| Compound | Symmetry | Case | Functional | Remark | Result |
|---|---|---|---|---|---|
| Ru(0001) with one hcp-bound O atom per four top-layer Ru atoms (2×2 periodicity) | - | C atom (bonded to 3 H and Si; one of 3 alike) of intact adsorbed trimethyl(pyrrolidino)silane, 0.99 nm⁻² coverage | r²SCAN ΔSCF on r²SCAN+rVV10 geometries | not checked against measurements | initial-state part of the C 1s shift (relative to C bonded to 3 H and Si in gaseous SiMe3(NC4H8), after adding the adsorbate-free surface's work function) 1.38 eV |
| corundum (alumina) | - | C on the O site paired with C on the Al site (CO–CAl), charge -3, atom: C with 1 C at 1.25 Å and 1 Al at 2.06 Å, part of the defect | r²SCAN ΔSCF | such values missed their lab check | C 1s initial-state CLS vs. C_Al (q = +1) -9.18 eV |
| amorphous HfO₂ bearing 6.7 OH groups per square nanometer | - | C atom (bonded to 2 O and C) of intact adsorbed acetic acid, 0.84 nm⁻² coverage | r²SCAN ΔSCF on r²SCAN+rVV10 geometries | not checked against measurements; one small patch, and a learned potential made the glass | initial-state contribution to the C 1s core-level shift relative to C bonded to 2 O and C in gas-phase AcOH 0.66 eV |
| bare TiN(100) | - | C atom (bonded to H, O and 2 C) of intact adsorbed iPrOH, coverage 0.86 per nm² | r²SCAN ΔSCF on r²SCAN+rVV10 geometries | not checked against measurements | initial-state part of the C 1s shift (relative to C bonded to H, O and 2 C in gaseous iPrOH, after adding the adsorbate-free surface's work function) 0.60 eV |
| bare Cu(111) | - | C atom (bonded to 2 H and 2 C; one of 2 alike) of intact adsorbed tricarbonyl(1,3-cyclohexadiene)ruthenium, coverage 1.14 per nm² | r²SCAN ΔSCF on r²SCAN+rVV10 geometries | not checked against measurements; at best metastable, as a reacted form is lower | initial-state part of the C 1s shift (relative to C bonded to 2 H and 2 C in gaseous Ru(chd)(CO)3, after adding the adsorbate-free surface's work function) 1.05 eV |
| clean Si-Co-Si trilayer-terminated CoSi₂(111) | - | C atom (bonded to 2 H and 2 C) of intact adsorbed EtCOOH, 0.91 nm⁻² coverage | r²SCAN ΔSCF on r²SCAN+rVV10 geometries | not checked against measurements; at best metastable, as a reacted form is lower | initial-state part of the C 1s shift (relative to C bonded to 2 H and 2 C in gaseous EtCOOH, after adding the adsorbate-free surface's work function) 1.77 eV |
| bare diamond(100), with symmetric dimers (2×1) | - | surface C atom (bonded to 3 C; level with the surface's top heavy atom; one of 16 alike) | r²SCAN ΔSCF on r²SCAN+rVV10 geometries | - | C 1s initial-state shift vs. the substrate line -0.77 eV |
| Mo(110), with half a layer of O in threefold hollows (2×1) | - | C atom (bonded to 3 H and C) of intact adsorbed butanal, coverage 0.89 per nm² | r²SCAN ΔSCF on r²SCAN+rVV10 geometries | not checked against measurements | initial-state part of the C 1s shift (relative to C bonded to 3 H and C in gaseous butanal, after adding the adsorbate-free surface's work function) 0.28 eV |
| 4H-SiC | P63mc | interstitial H next to interstitial O, 4H polytype, charge +1, on the C site with 4 Si at 1.88 to 1.90 Å, atom: C with 1 H at 1.09 Å, 1 O at 1.42 Å and 2 Si at 1.83 to 1.84 Å, 1.1 Å from the defect | r²SCAN ΔSCF | such values missed their lab check | C 1s initial-state CLS vs. the equivalent site in defect-free bulk 1.94 eV; screening contribution to the C 1s binding-energy shift with respect to the corresponding site in the pristine crystal 0.47 eV |
| clean NiAl(110) | - | C atom (bonded to 3 H and C) of intact adsorbed HNEtMe, 1.08 nm⁻² coverage | r²SCAN ΔSCF on r²SCAN+rVV10 geometries | not checked against measurements | initial-state part of the C 1s shift (relative to C bonded to 3 H and C in gaseous HNEtMe, after adding the adsorbate-free surface's work function) 1.62 eV |
| adsorbate-free Rh (111) facet | - | C atom (in C6H18N3Si; bonded to 3 H and N; C-N 1.45 Å) of reacted SiH(NMe2)3 (split into C6H18N3Si (on Rh) and H (on Rh)), 1.01 nm⁻² coverage | r²SCAN ΔSCF on r²SCAN+rVV10 geometries | not checked against measurements; other products may be lower | initial-state part of the C 1s shift (relative to C bonded to 3 H and N in gaseous SiH(NMe2)3, after adding the adsorbate-free surface's work function) 1.27 eV |
| bare, unpassivated NiSi(010) (space group No. 62, Pnma setting, b shortest) | - | C atom (bonded to 3 H and C) of intact adsorbed EtOH, 0.89 nm⁻² coverage | r²SCAN ΔSCF on r²SCAN+rVV10 geometries | not checked against measurements; the thin slab distorts; the surface is metastable, as it has a lower form | initial-state part of the C 1s shift (relative to C bonded to 3 H and C in gaseous EtOH, after adding the adsorbate-free surface's work function) 1.47 eV |
| clean hexagonal La₂O₃(0001) | - | C atom (in C3H9Si; bonded to 3 H and Si, and to La of the surface) of the adsorbed product of the step SiMe3(NMe2) → SiMe3* + NMe2*, 0.83 nm⁻² coverage | r²SCAN ΔSCF on r²SCAN+rVV10 geometries | not checked against measurements; the product may have lower forms | C 1s core-level shift in the initial-state approximation, referenced to C bonded to 3 H and Si in gaseous Me3SiNMe2 0.30 eV |
| adsorbate-free Ir (111) facet | - | C atom (in C14H17Ru; bonded to H, 2 C and Ru; one of 7 alike) of the adsorbed product of the step Ru(EtCp)2 → C14H17Ru* + H* (Ru(EtCp)2 dissociates at a C-H bond of an ethyl's CH3), 0.98 nm⁻² coverage | r²SCAN ΔSCF on r²SCAN+rVV10 geometries | not checked against measurements; the product may have lower forms | initial-state part of the C 1s shift (relative to C bonded to H, 2 C and Ru in gaseous Ru(EtCp)2, 1.43, 1.43 and 2.18 Å from its heavy neighbours, after adding the adsorbate-free surface's work function) 1.98 eV |
| dried amorphous SiO₂ surface with strained, exposed Si and a free OH density of 1.4 nm⁻² | - | C atom (bonded to H, O and C) of intact adsorbed butanal, 0.69 nm⁻² coverage | r²SCAN ΔSCF on r²SCAN+rVV10 geometries | not checked against measurements; one small patch, and a learned potential made the glass; the surface is metastable, as it has a lower form; at best metastable, as a reacted form is lower | initial-state part of the C 1s shift (relative to C bonded to H, O and C in gaseous butanal) 2.88 eV |
| bare Co(0001) | - | C atom (in C4H9S; bonded to 3 H and C) of reacted BuSH (split into C4H9S (on Co) and H (on Co)), coverage 1.19 per nm² | r²SCAN ΔSCF on r²SCAN+rVV10 geometries | not checked against measurements; other products may be lower | initial-state part of the C 1s shift (relative to C bonded to 3 H and C in gaseous BuSH, after adding the adsorbate-free surface's work function) 0.71 eV |
| bare Si(100) p(2×2) surface with tilted dimers | - | C atom (bonded to H, 2 C and Mg; one of 4 alike) of intact adsorbed MgCp2, 0.85 nm⁻² coverage | r²SCAN ΔSCF on r²SCAN+rVV10 geometries | not checked against measurements; partly dissociated, with a bond stretched by over 18% | initial-state part of the C 1s shift (relative to C bonded to H, 2 C and Mg in gaseous MgCp2) 2.01 eV |
| adsorbate-free Al (111) facet | - | C atom (in C2H5Zn; bonded to 3 H and C) of reacted ZnEt2 (split into C2H5Zn (on Al) and C2H5 (on Al)), 0.91 nm⁻² coverage | r²SCAN ΔSCF on r²SCAN+rVV10 geometries | not checked against measurements; other products may be lower | initial-state part of the C 1s shift (relative to C bonded to 3 H and C in gaseous ZnEt2, after adding the adsorbate-free surface's work function) 0.04 eV |
| clean MgO(100) | - | C atom (bonded to H and 2 C) of intact adsorbed acetylacetone (enol), 0.71 nm⁻² coverage | r²SCAN ΔSCF on r²SCAN+rVV10 geometries | not checked against measurements; at best metastable, as a reacted form is lower | initial-state part of the C 1s shift (relative to C bonded to H and 2 C in gaseous Hacac) 0.79 eV |
| adsorbate-free W (110) facet | - | C atom (in C8H10O2Ru; bonded to 3 C and Ru; one of 2 alike) of reacted tricarbonyl(2,3-dimethylbutadiene)ruthenium (split into C8H10O2Ru (on W) and CO (on W)), 0.88 nm⁻² coverage | r²SCAN ΔSCF on r²SCAN+rVV10 geometries | not checked against measurements; other products may be lower | initial-state part of the C 1s shift (relative to C bonded to 3 C and Ru in gaseous Ru(dmbd)(CO)3, after adding the adsorbate-free surface's work function) 0.58 eV |
| pristine C54 TiSi₂(001) | - | C atom (bonded to 3 H and Si; one of 2 alike) of intact adsorbed SiMe2(NMe2)2, 0.64 nm⁻² coverage | r²SCAN ΔSCF on r²SCAN+rVV10 geometries | not checked against measurements; the thin slab distorts; the surface is metastable, as it has a lower form | initial-state part of the C 1s shift (relative to C bonded to 3 H and Si in gaseous SiMe2(NMe2)2, after adding the adsorbate-free surface's work function) 1.08 eV |
| bare RuAl(110) | - | C atom (bonded to 3 H and Si; one of 3 alike) of intact adsorbed SiMe3(OMe), coverage 1.00 per nm² | r²SCAN ΔSCF on r²SCAN+rVV10 geometries | not checked against measurements; at best metastable, as a reacted form is lower | initial-state part of the C 1s shift (relative to C bonded to 3 H and Si in gaseous SiMe3(OMe), after adding the adsorbate-free surface's work function) 1.42 eV |
| clean InP(110) | - | C atom (bonded to 2 O and C) of intact adsorbed acetic acid, 0.68 nm⁻² coverage | r²SCAN ΔSCF on r²SCAN+rVV10 geometries | not checked against measurements | initial-state contribution to the C 1s core-level shift relative to C bonded to 2 O and C in gas-phase AcOH 1.44 eV |
| hydroxylated (-111) surface of monoclinic ZrO₂ with 4.5 bridging OH groups per nm² | - | C atom (in C5HF6O2; bonded to O and 2 C; one of 2 alike) of reacted hexafluoroacetylacetone (enol) (split into C5HF6O2 (on Zr) and H (on O)), 0.75 nm⁻² coverage | r²SCAN ΔSCF on r²SCAN+rVV10 geometries | not checked against measurements; other products may be lower | initial-state part of the C 1s shift (relative to C bonded to O and 2 C in gaseous Hhfac, 1.23, 1.43 and 1.54 Å from its heavy neighbours) -0.18 eV |